Computed values

At the r2SCAN level, Ti2Pt3Cu3 [R32] (remark: metallic, and in good metals electrons carry most of the heat) shows a Pugh ratio (K/G) of 3.02, a longitudinal sound velocity of 4.54 km/s, a speed of sound (transverse waves) of 2.17 km/s, a mean sound speed of 2.45 km/s, a T_D of 300 K and a κ_ph,min of 0.84 W/m-K.
According to r2SCAN, orthorhombic Ba2SrIn3 [Cmmm, #65] (remark: metallic, and in good metals electrons carry most of the heat) has a Pugh ratio (K/G) of 1.79, a longitudinal sound velocity of 2.96 km/s, a speed of sound (transverse waves) of 1.68 km/s, a mean sound speed of 1.87 km/s, a T_D of 167 K and a κ_ph,min of 0.32 W/m-K.
According to r2SCAN, orthorhombic Ca3LaAu2 [Pmc21, #26] (remark: metallic, and in good metals electrons carry most of the heat) has a Pugh ratio (K/G) of 2.68, a longitudinal sound velocity of 2.93 km/s, a speed of sound (transverse waves) of 1.46 km/s, a mean sound speed of 1.64 km/s, a T_D of 157 K and a κ_ph,min of 0.34 W/m-K.
According to r2SCAN, tetragonal LaRh2AsP [P4/nmm, #129] (remark: metallic, and in good metals electrons carry most of the heat) has a Pugh ratio (K/G) of 2.17, a longitudinal sound velocity of 5.38 km/s, a speed of sound (transverse waves) of 2.87 km/s, a mean sound speed of 3.21 km/s, a T_D of 366 K and a κ_ph,min of 0.91 W/m-K.
According to r2SCAN, monoclinic Ca2GaVO6 [P21/c, #14] has a Pugh ratio (K/G) of 1.88, a longitudinal sound velocity of 8.39 km/s, a speed of sound (transverse waves) of 4.68 km/s, a mean sound speed of 5.21 km/s, a T_D of 705 K and a κ_ph,min of 2.0 W/m-K.
According to r2SCAN+U, ZnSc2VO6 [P1] has a Pugh ratio (K/G) of 2.21, a longitudinal sound velocity of 7.31 km/s, a speed of sound (transverse waves) of 3.88 km/s, a mean sound speed of 4.34 km/s, a T_D of 582 K and a κ_ph,min of 1.7 W/m-K.
At the r2SCAN+rVV10 level, BaMnSb2 [I4/mmm] (remark: metallic, and in good metals electrons carry most of the heat) shows a Pugh ratio (K/G) of 1.41, a longitudinal sound velocity of 3.72 km/s, a speed of sound (transverse waves) of 2.25 km/s, a mean sound speed of 2.48 km/s, a T_D of 237 K and a κ_ph,min of 0.47 W/m-K.
At the r2SCAN level, La3PdZn3 [Imm2] (remark: metallic, and in good metals electrons carry most of the heat) shows a Pugh ratio (K/G) of 4.95, a longitudinal sound velocity of 2.94 km/s, a speed of sound (transverse waves) of 1.17 km/s, a mean sound speed of 1.33 km/s, a T_D of 135 K and a κ_ph,min of 0.34 W/m-K.
According to r2SCAN+rVV10, monoclinic NbTeI3 [P2/c, #13] has a Pugh ratio (K/G) of 2.68, a longitudinal sound velocity of 2.10 km/s, a speed of sound (transverse waves) of 1.05 km/s, a mean sound speed of 1.18 km/s, a T_D of 106 K and a κ_ph,min of 0.22 W/m-K.
At the r2SCAN level, Y2TaB6 [P6/mmm] (remark: metallic, and in good metals electrons carry most of the heat) shows a Pugh ratio (K/G) of 1.13, a longitudinal sound velocity of 7.82 km/s, a speed of sound (transverse waves) of 4.98 km/s, a mean sound speed of 5.47 km/s, a T_D of 734 K and a κ_ph,min of 2.0 W/m-K.
At the r2SCAN level, monoclinic BaHo4Si5O17 [P21/m, #11] shows a Pugh ratio (K/G) of 2.20, a longitudinal sound velocity of 5.93 km/s, a speed of sound (transverse waves) of 3.16 km/s, a mean sound speed of 3.53 km/s, a T_D of 444 K and a κ_ph,min of 1.2 W/m-K.
At the r2SCAN level, rhombohedral Ca3LaNi8 [R3m, #160] (remark: metallic, and in good metals electrons carry most of the heat) shows a Pugh ratio (K/G) of 2.69, a longitudinal sound velocity of 4.79 km/s, a speed of sound (transverse waves) of 2.39 km/s, a mean sound speed of 2.68 km/s, a T_D of 321 K and a κ_ph,min of 0.86 W/m-K.